DFT results

Crystal	System	Theory	Remark	rms EPR linewidth ΔB_rms (whole pattern, In, Ga and H hyperfine structure) [mT]	Overall ESR hyperfine broadening from In, Ga and H nuclei (standard deviation σ, single dominant nucleus excluded) [mT]	Spin-density participation ratio normalised to a cell of about 170 atoms
amorphous InGaZnO4 of low density (4.75 g/cm³)	O vacancy holding one H (charge 0; as H on metal; the missing O was bonded to 1 Ga and 3 Zn; nearest metals Ga at 1.6 Å, Zn at 1.8 Å, Zn at 2.2 Å, Zn at 3.7 Å and Zn at 3.8 Å)	LAK on r2SCAN geometries	not checked against measurements; a learned potential made the glass; this form is never the stable one in HSE06	72.3	24.3	0.040